We ran RPA@r2SCAN on trigonal Pd3Cu2Ag [P-3m1] and found that its formation energy referenced to the Pm-3m phases of PdCu and PdAg is 21.91 meV/atom.